First-principles data

Wᵢ in zinc-blende Si₀.₅Ge₀.₅ (ordered-alloy cell, N↑ − N↓ equivalent to 1 μB with defect charge +1 and 0 μB with defect charge 0) was studied in r²SCAN + one-dimensional multiphonon theory with HSE06 coupling (remark: from an extrapolated curve; other routes probably dominate; such values missed their lab check badly, and real capture can be far faster), where its direct multiphonon capture cross-section at 300 K (hole capture at charge 0) equals 5.9e-15 cm².
Within HISS + one-dimensional multiphonon theory with HSE06 coupling, Agᵢ in monoclinic HfO₂ (total spin moment of 1 μB in the +2 charge state and 0 μB in the +1 charge state) (remark: one vibration describes it poorly; the host also self-traps holes; such values missed their lab check badly, and real capture can be far faster) is found to have a direct multiphonon capture cross-section at 300 K (hole capture at charge +1) of 4.5e-18 cm².
Within r²SCAN + one-dimensional multiphonon theory with HSE06 coupling, N_Ga in hexagonal GaN (total spin moment of 1 μB in the +3 charge state and 0 μB in the +2 charge state) (remark: one charge would lose its carrier to a band; the repulsion is overstated; such values missed their lab check badly, and real capture can be far faster) is found to have a direct multiphonon capture cross-section at 300 K (hole capture at charge +2) of 1.8e-23 cm².
Pd_Al in corundum (Al₂O₃) (total spin moment of 2 μB in the -1 charge state and 1 μB in the -2 charge state) was studied in r²SCAN + one-dimensional multiphonon theory with HSE06 coupling (remark: from an extrapolated curve; such values missed their lab check badly, and real capture can be far faster), where its direct multiphonon capture cross-section at 300 K (electron capture at charge -1) equals 1.3e-18 cm².
Within HSE06 + one-dimensional multiphonon theory, Vac_O in beta-Ga₂O₃ in C2/m (at the O site with 3 Ga neighbors (average distance 1.91 Å), spin moment 1 μB in the +1 charge state and 0 μB in the 0 charge state, with the 0 charge state in a metastable structure) (remark: one charge is never the lowest (negative U); from an extrapolated curve; near or past the s-wave limit, so it only shows fast capture; such values missed their lab check badly, and real capture can be far faster) is found to have a direct multiphonon capture cross-section at 300 K (electron capture at charge +1) of 1.8e-12 cm², a direct multiphonon capture cross-section at 150 K (electron capture at charge +1) of 3.4e-12 cm², a direct multiphonon capture cross-section at 450 K (electron capture at charge +1) of 1.2e-12 cm², a direct multiphonon capture coefficient at 300 K (electron capture at charge +1) of 4.1e-05 cm³/s and an activation energy of the capture cross-section near 300 K (electron capture at charge +1) of -0.02 eV.
Within r²SCAN + one-dimensional multiphonon theory with HSE06 coupling, Mn_Si in 4H-SiC (at a cubic (k) Si lattice site, total spin moment 3 μB in the 0 charge state and 4 μB in the -1 charge state) (remark: the carrier changes its orbital on the way; from an extrapolated curve; other routes probably dominate; such values missed their lab check badly, and real capture can be far faster) is found to have a direct multiphonon capture cross-section at 300 K (electron capture at charge 0) of 1.4e-18 cm² and a direct multiphonon capture cross-section at 300 K (hole capture at charge -1) of 1.2e-18 cm².
Bi_Si in c-Si (total spin moment of 0 μB in the +1 charge state and 1 μB in the 0 charge state) was studied in DD-r²SCAN + one-dimensional multiphonon theory with HSE06 coupling (remark: depends on the cell's size; from an extrapolated curve; such values missed their lab check badly, and real capture can be far faster), where its direct multiphonon capture cross-section at 300 K (electron capture at charge +1) equals 1.6e-14 cm².
Within r²SCAN + one-dimensional multiphonon theory with HSE06 coupling, Hᵢ in monoclinic ZrO₂ (spin magnetic moments of 1 and 0 μB in charge states 0 and -1, respectively, metastable in charge state 0) (remark: one charge is never the lowest (negative U); the host also self-traps holes; from an extrapolated curve; other routes probably dominate; near or past the s-wave limit, so it only shows fast capture; depends on where the coupling is taken; such values missed their lab check badly, and real capture can be far faster) is found to have a direct multiphonon capture cross-section at 300 K (hole capture at charge -1) of 6.6e-14 cm².
Mn on La's site in hexagonal La2O3 in P-3m1 (net spin 1 μB at charge +3 and 2 μB at charge +2) was studied in r²SCAN + one-dimensional multiphonon theory with HSE06 coupling (remark: the spin is unsure; may be a broken-symmetry spin state; one charge would lose its carrier to a band; the host also self-traps holes; from an extrapolated curve; such values missed their lab check badly, and real capture can be far faster), where its direct multiphonon capture cross-section at 300 K (hole capture at charge +2) equals 1e-21 cm².
Within HISS + one-dimensional multiphonon theory with HSE06 coupling, Ge on N's site in beta-Si3N4 in P63/m (on the N site with 3 Si neighbours at a mean 1.73 Å, net spin 1 μB at charge +2 and 0 μB at charge +1) (remark: one charge is never the lowest (negative U); such values missed their lab check badly, and real capture can be far faster) is found to have a direct multiphonon capture cross-section at 300 K (hole capture at charge +1) of 6.5e-22 cm².
Ti_Ge in alpha-Ge (spin magnetic moments of 1 and 2 μB in charge states -1 and -2, respectively, metastable in charge state -1) was studied in r²SCAN + one-dimensional multiphonon theory with HSE06 coupling (remark: it has rearranged away from the named sites; a lower state was found; one charge would lose its carrier to a band; the carrier changes its orbital on the way; this level is far from its measurements; from an extrapolated curve; such values missed their lab check badly, and real capture can be far faster), where its direct multiphonon capture cross-section at 300 K (electron capture at charge -1) equals 5.1e-22 cm².
N_Al in wurtzite AlN in P6₃mc (spin magnetic moments of 1 and 0 μB in charge states +3 and +2, respectively, metastable in charge state +2) was studied in HISS + one-dimensional multiphonon theory with HSE06 coupling (remark: the repulsion is overstated; such values missed their lab check badly, and real capture can be far faster), where its direct multiphonon capture cross-section at 300 K (hole capture at charge +2) equals 1.2e-20 cm².
Within DD-r²SCAN + one-dimensional multiphonon theory with HSE06 coupling, Au_Ga in 3C-GaP (total spin moment of 2 μB in the 0 charge state and 1 μB in the -1 charge state) (remark: the spin is unsure; from an extrapolated curve; other routes probably dominate; such values missed their lab check badly, and real capture can be far faster) is found to have a direct multiphonon capture cross-section at 300 K (hole capture at charge -1) of 2.1e-18 cm².
Fe_Si in quartz (SiO₂) in P3₂21 (total spin moment of 3 μB in the +1 charge state and 4 μB in the 0 charge state) was studied in HSE06 + one-dimensional multiphonon theory (remark: from an extrapolated curve; such values missed their lab check badly, and real capture can be far faster), where its direct multiphonon capture cross-section at 300 K (hole capture at charge 0) equals 8.2e-16 cm², its direct multiphonon capture cross-section at 150 K (hole capture at charge 0) equals 1e-15 cm², its direct multiphonon capture cross-section at 450 K (hole capture at charge 0) equals 7.6e-16 cm², its direct multiphonon capture coefficient at 300 K (hole capture at charge 0) equals 4.7e-09 cm³/s and its activation energy of the capture cross-section near 300 K (hole capture at charge 0) equals -0.01 eV.
S_O in InGaZnO₄ (indium gallium zinc oxide) in P2/m (ordered-cation cell, O site, neighbours 1 Ga + 3 In, d_avg = 2.15 Å, M = 1 μB (q = +5), M = 0 μB (q = +4), metastable at q = +4) was studied in DD-r²SCAN + one-dimensional multiphonon theory with HSE06 coupling (remark: it has rearranged away from the named sites; one charge is never the lowest (negative U); an unsure charge correction; from an extrapolated curve; other routes probably dominate; such values missed their lab check badly, and real capture can be far faster), where its direct multiphonon capture cross-section at 300 K (electron capture at charge +5) equals 2.2e-17 cm².